Computed values

RPBE//r²SCAN+rVV10 run on α-cristobalite SiO2(101) with a single-silanol density of 4.9 nm⁻², reaction Ta-O-H* + TiCl4 → Ta-O-TiCl3* + HCl (next cycle's ligand exchange; following O-H* + TaCl5 → O-TaCl4* + HCl and then O-TaCl4* + H2O → O-TaCl3(OH)* + HCl and then O-TaCl3(OH)* + H2O → O-TaCl2(OH)2* + HCl and then O-TaCl2(OH)2* + H2O → O-TaCl(OH)3* + HCl and then O-TaCl(OH)3* + H2O → O-Ta(OH)4* + HCl; the grafted Ta is bonded to one O and one OH of the surface), 1.63 nm² cell (remark: not checked against measurements) finished: E_ads before reaction (negative = bound) = -0.11 eV, ΔE from infinitely separated reactants to infinitely separated products = 0.07 eV, E(adsorbed products before desorption) − E(separated reactants) = 0.37 eV, energy change on desorption of the product molecule (adsorbed → gas) = -0.30 eV